At the ωB97M-V//r2SCAN+rVV10 level, the reaction GaCl3 → GaCl2* + Cl* at a full inhibitor layer of aniline (bound by aniline + OH* → C6H6N* + H2O; 4.2 per nm²), less one molecule per cell, on amorphous HfO2 with 6.7 OH/nm² (1.19 nm² supercell) (remark: not checked against measurements; in the adsorbed product the ligand only bridges to the surface; one patch of a glass that a learned potential made) shows an adsorbed-product state energy with respect to the isolated reactants of -0.97 eV.